Simulation summary

Q: What does DD-PBE0 on HSE06 geometries give for the C-C pair (C_{O}–C_{O}) in monoclinic HfO2 (charge +1, spin 1/2, on the O site with 3 Hf at a mean 2.08 Å and the O site with 3 Hf at a mean 2.08 Å, about C1 symmetry, nucleus: Hf with 5 O at 2.08 to 2.18 Å and 2 C at 2.22 to 2.29 Å, 2.29 Å from the atom with the most spin) (remark: hardly checked against measurements for such a metal; the orbital term is left out, and may be large; the isotropic part lacks core polarization)?
A: The isotropic component of the ¹⁷⁷Hf hyperfine tensor is -24.1 MHz and the dipolar ¹⁷⁷Hf hyperfine coupling constant T (A∥ = a_iso + 2T) is 15.9 MHz.